First-principles data

| Crystal | Symmetry | Method | ΔE_mix vs. Pca21 PtSnSe and Pca21 PtGeSe [meV per atom] |
|---|---|---|---|
| Pt₂SnGeSe₂ | P2₁, no. 4 | GGA-PBEsol | 20.06 |
| Pt4Sn3GeSe4 | P1 | GGA-PBEsol | 14.89 |